At the MACE-MPA-0 (machine-learned potential) level, neutral V$_\text{Sr}$ in TaSr$_{3}$NaO$_{6}$ (No. 167) (vs. pure elements, 44 atoms/cell) shows a defect formation energy of 4.79 eV.
At the r²SCAN level, a neutral Ba vacancy (12-fold site) in Ba3Rh2O7 (I4/mmm) (24-atom cell) shows a density of electronic states g(E) within roughly 0.4 eV on either side of the Fermi level of 0.430 states/eV per atom, a spin polarization near E$_{F}$ of -62.34 %, a net magnetic moment of the simulation cell (spin only) of 7.252 Bohr magnetons and a largest on-site spin moment of 0.950 Bohr magnetons.
At the rSCAN level, Tl2InN3O6 (C2) shows a m$_{e}$* of 1.06 m_e.
According to r²SCAN, the (11-20) surface of ThCu2P2 (P-3m1) (7.9 Å film) has an E$_{surf}$ of 1.12 J/m².
According to rVV10, a nanosheet of PtZrSSe$_{3}$ (No. 6) (3-layer slab) (remark: doubtful) has an EA of 5.00 eV.
At the GGA-PBEsol level, Pb$_{3}$Mg$_{4}$Ba$_{4}$Ge (No. 107) shows a compression modulus of 32 GPa.
According to r²SCAN, neutral B$_\text{i}$ in Rh$_{4}$Mg$_{8}$Ca (No. 12) (26 atoms per supercell) has a density of electronic states g(E) within roughly 0.4 eV on either side of the Fermi level of 0.421 states/eV per atom.
At the TASK level, F substituting for N in BN (F-43m) (1 in 16) shows a calculated largest eigenvalue gap in the neighborhood of the Fermi level of 3.468 eV and a calculated energy gap between occupied and unoccupied states of 0.000 eV. Experimentally, undoped BN (zincblende, F-43m) has a band gap of 6.4 eV (300 K, indirect).
According to LDA, O$_\text{N}$ (site 1 of 6) in In$_{2}$Sc$_{3}$YN$_{6}$ (No. 156) (1 out of 24) (remark: doubtful: it includes the strain energy of another functional's geometry) has a substitution energy of -3.05 eV.
At the HISS+SOC level, Rb$_\text{Cs}$ in CsHO (No. 62) (1 out of 16) shows a calculated largest eigenvalue gap in the neighborhood of the Fermi level of 6.234 eV and a calculated energy gap between occupied and unoccupied states of 6.234 eV.
At the SOGGA level, Ni6AgS8 (R-3) shows a density of electronic states g(E) within roughly 0.4 eV on either side of the Fermi level of 0.584 states/eV per atom.
According to HSE, Na$_\text{Al}$ (site 2 of 2) in D022 niobium trialuminide (No. 139) (dopant: Na, 3.7%) has a density of electronic states g(E) within roughly 0.4 eV on either side of the Fermi level of 0.236 states/eV per atom.
According to rVV10, a nanosheet of SbS$_{2}$ (No. 12) (4-layer slab) has a calculated band gap of 0.97 eV.
At the r2SCAN+SOC level, a neutral Ca vacancy (site 2 of 3) in SrCa3Au4 (P4/mmm) (32-atom cell) shows a density of electronic states g(E) within roughly 0.4 eV on either side of the Fermi level of 0.562 states/eV per atom.
According to PBEsol+SOC, Pt$_\text{Mg}$ in magnesium orthosilicate (No. 227) (1 out of 16) has a net magnetic moment of the simulation cell (spin only) of 1.968 Bohr magnetons, a largest on-site spin moment of 1.223 Bohr magnetons and a largest single-atom μ$_{orb}$ (magnitude) of 0.471 Bohr magnetons.
At the r2SCAN+rVV10 level, the (11$\bar{2}$0) surface plane of Cu$_{2}$NiLa (No. 160) (8.2-Å-thick slab) shows an E$_{surf}$ of 1.55 J/m².
At the SCAN level, Hf$_\text{Mo}$ in A15 trimolybdenum silicide (No. 223) (dopant: Hf, 16.7%) shows a density of electronic states g(E) within roughly 0.4 eV on either side of the Fermi level of 0.435 states/eV per atom.
According to HSE, the (010) surface of TaNb2Mo3 (Amm2) (8.0 Å film) (remark: doubtful: it includes the strain energy of another functional's geometry) has an E$_{surf}$ of 3.26 J/m².
According to r2SCAN+SOC, dihafnium nitride (No. 164) has a density of electronic states g(E) within roughly 0.2 eV on either side of the Fermi level of 0.681 states/eV per atom and a Fermi-surface average of v$_{F}$ of 3.385 10⁵ m/s.
At the PET-OMat-S (machine-learned potential) level, neutral V$_\text{Al}$ in AlZnHf$_{4}$N$_{2}$ (No. 187) (vs. pure elements, 32 atoms/cell) shows a defect formation energy of 2.81 eV.
According to MACE-MPA-0 (machine-learned potential), Hf$_\text{Sc}$ in ScY$_{2}$MgC (No. 123) (1 out of 6) has a substitution energy of 0.08 eV.
According to r²SCAN, the (010) surface of RuAl2 (Fddd) (8.0 Å film) (remark: doubtful) has an electron work function of 4.82 eV.
At the GGA-PBEsol level, BiCuBaSe$_{3}$ (No. 11) (remark: doubtful) shows a hole effective mass m$_{h}$* harmonically averaged over directions of 1.216 m_e.
According to PET-MAD-S 1.6 (machine-learned potential), Zr$_\text{Ti}$ in AlCoTi (No. 107) (1 out of 9) has a substitution energy of 0.34 eV.
At the HSE12 level, Pb$_\text{Al}$ in AlInTe$_{3}$ (No. 160) (1 out of 7) (remark: doubtful: the result may have an error that comes from the set-up or the analysis) shows a density of electronic states g(E) within roughly 0.4 eV on either side of the Fermi level of 0.263 states/eV per atom.
At the GGA-PBEsol level, La$_\text{Ba}$ (site 2 of 2) in Nb$_{2}$ScBa$_{3}$O$_{9}$ (No. 164) (1 out of 6) shows a density of electronic states g(E) within roughly 0.4 eV on either side of the Fermi level of 0.248 states/eV per atom.
According to r²SCAN, a (100) thin film of Ga$_{5}$Mn$_{2}$ (thickness t ≈ 9 Å) has a net spin moment of 0.85 μB per atom.
At the vdW-DF3-opt1 level, Al$_{6}$CuRu$_{7}$ (No. 123) shows a density of electronic states g(E) within roughly 0.4 eV on either side of the Fermi level of 0.891 states/eV per atom.
At the vdW-DF-C09 level, the (110) surface plane of Al$_{2}$NiTa (No. 123) (6.0-Å-thick slab) (remark: doubtful: it includes the strain energy of another functional's geometry) shows an E$_{surf}$ of 2.39 J/m².
At the AM05 level, Pd$_{2}$IrMg$_{6}$ (No. 164) shows a density of electronic states g(E) within roughly 0.4 eV on either side of the Fermi level of 0.351 states/eV per atom.
According to r²SCAN, Ru3Ni (P-6m2) has a cell length a of 2.678 Å and a c of 8.298 Å.
According to PET-OMat-S (machine-learned potential), Mg6STeSe4 (C2/m) has a modulus of rigidity (Hill average) of 39.14 GPa, a VRH-averaged elastic modulus E of 95.78 GPa, a highest Γ-point phonon frequency of the simulation cell of 318.8 cm⁻¹, an energy of mixing ΔE$_{mix}$ (reference states: Mg$_{6}$SSe$_{5}$ and Mg$_{6}$STe$_{5}$, both in space group C2/m) of 14.71 meV/atom, a Hill-averaged Poisson ratio of 0.224 and a polycrystalline longitudinal sound velocity of 5.224 km s⁻¹.